Simulation summary

We ran a mean-field microkinetic model on rev-vdW-DF2 (worse than guessing on published processes) on iridium thermal ALD on the Ir(111) surface by alternating IrCl(CO)3 and Si2H6 pulses (doses: 10 Pa for 2 s then 100 Pa for 10 s, with 5 s purges) (remark: this model missed its lab check; the model has no sink for the precursor's carbon, so any that stays limits growth; some by-products' volatility is assumed; by-products leave only because the model's crowding weakens their binding; unlimited, CVD-like growth from an endless supply of gas; growth counts as unlimited only by its amount, and may be saturated) and found that its net growth per cycle (GPC) of Ir at 200 °C is 43 atoms/nm².